crystal, symmetry, system, theory, remark, result, experiment
Cd4Hg3Se8Zn, #8, -, Stillinger-Weber (force field), -, "arithmetic mean of the Voigt and Reuss shear moduli 26.10 GPa; polycrystalline Young's modulus (Hill) 67.56 GPa; Γ-point frequency of the computational cell's topmost phonon branch 292.9 cm⁻¹; energy of mixing ΔE_mix (reference states: CdHgSe2 and CdZnSe2, both in space group Pmn21) 2.707 meV/atom", -
O2Ti (11-20), #180, film thickness 6.7 Å, Buckingham (force field), -, surface energy 0.54 J/m², "O2Ti (rutile, P42/mnm): mean surface energy = 2.2 J/m² (surface enthalpy)"
F14GeSiTl6, #65, -, SCAN, doubtful: it includes the strain energy of another functional's geometry, "energy of mixing ΔE_mix (reference states: Tl3GeF7 and Tl3SiF7, both in space group P4/mbm) 0.298 meV/atom", -
B4LaLuRh6, #191, -, DFT (PBE), -, volume per atom 13.5 Å³ per atom, -